Computed values

We ran DFT-PBEsol on palladium platinum copper oxide (PdPtCu2O4) in P2/m, #10 (ε_[001] = -2%, uniaxial) and found that its power reflection coefficient at 589 nm is 66.04 %, its refractive index at 589 nm is 1.195, its extinction coefficient at 589 nm is 3.043, its refractive index at 193 nm is 1.038 and its extinction coefficient at 193 nm is 1.222. When intermetallic Fe2Co2Pd3 in R3m, #160 is calculated with MACE-MPA-0 (machine-learned potential), the lowest ω_opt(Γ) (< 0 if imaginary) is 49.10 1/cm. We ran vdW-DF-C09 on hafnium niobium molybdenum carbide (HfNb2MoC4) in C2/m, #12 (ε_[001] = -1.5%, uniaxial) and found that its calculated VBM–CBM gap is 0.0 eV. We ran DFT-PBEsol on intermetallic TaVW6 in Cmmm, #65 (remark: doubtful) and found that its electronic DOS in a window of about ±0.2 eV centered on the Fermi energy is 0.338 states/eV per atom.